Simulation summary

| Compound | Method | Remark | Result |
|---|---|---|---|
| crystalline Zr3HfC4 on amorphous HfO2 | r²SCAN with HSE06 band edges | a learned potential made the glass; doubtful | Schottky barrier to the valence band 3.373 eV |
| Cu(001)/Ti2N(101) | r²SCAN+rVV10 | - | ideal work of separation 2.84 J/m^2; work of adhesion (limited to the metal's work of cohesion) 2.84 J/m^2; contact angle 66 degrees; interfacial separation 2.07 Å |
| a-HfO2/Sn3Y interface | r²SCAN | a learned potential made the glass; this method failed a lab check: effective work function on HfO₂ | EWF 3.590 eV |
| BeTe(110) (F-43m)/AlGaAs2(100) (P-4m2) [zincblende (110)] | HSE | not checked against measurements | hole barrier from BeTe into AlGaAs2 0.00 eV; electron barrier from AlGaAs2 into BeTe 0.62 eV |